Calculated properties

[ωB97X-D3(BJ)] WCl5···Si(OOH)(OSiH3)3 reactant complex leading to W(OOSi(OSiH3)3)Cl4 and HCl in the gas phase, doublet; second reactant: a molecular model of a hydroperoxide; surface modeled: silica: entropy difference ΔS vs. free reactants (298 K, 1 bar) = -211.3 J/(mol K), W–O distance for the extra bond between the two reactants = 2.20 Å, MBO of the extra W–O bond between the two reactants = 0.34, Hirshfeld charge of the first reactant fragment = -0.06 e, net spin population on the first reactant fragment = 0.97
[RPBE//rev-vdW-DF2] cyclo[C(CHCH2)CHCHCHCHCH] adsorbed on Ru(0001) (remark: the same calculation in rev-vdW-DF2 missed its lab check): E_ad (negative = bound) = -1.31 eV, formation energy relative to CH4(g) and H2(g) = 8.51 eV